Simulation summary

crystal  symmetry  functional  remark  mean distance from the Bi site to its first shell of neighbours [Å]
bismuth aluminum oxide BiAlO3  Cm, No. 8  PBEsol  -  2.323
GeBi2Se2Te2  Imm2, No. 44  PBEsol  doubtful: the result may have an error that comes from the set-up or the analysis  2.962
Bi4OSe4Te  Cm  PBE+D3(BJ)  -  2.832